DFT results

[r²SCAN] NaAg3TiS4 in P-43m: distance to the next valence band = 0.00 eV
[r2SCAN+rVV10] HgIn2SnBr4 in C2/m: distance to the next valence band = 1.23 eV
[r2SCAN+rVV10] Rb2Ba3Cu2Sb2S10 in C2/m: distance to the next valence band = 0.15 eV
[r²SCAN] Zn3SnS2F6 in P-3m1: distance to the next valence band = 0.00 eV
[r2SCAN+rVV10] AlAs3S5Cl4 in P21/m: distance to the next valence band = 0.00 eV
[r²SCAN] Cs3(B12H12)Cl in R-3m: distance to the next valence band = 0.00 eV
[r²SCAN] La3ScS6 in Pnnm: distance to the next valence band = 0.07 eV
[r2SCAN+rVV10] C12H17NO4S in P21: distance to the next valence band = 0.00 eV
[r²SCAN] LiSbS2 in C2/c: distance to the next valence band = 0.93 eV
[r²SCAN] La2MoSiO8 in P21/c: distance to the next valence band = 0.00 eV
[r²SCAN] CaAg2SiF8 in P2/m: distance to the next valence band = 0.20 eV
[r2SCAN+rVV10] Tl2GaBr3 in Immm: distance to the next valence band = 0.79 eV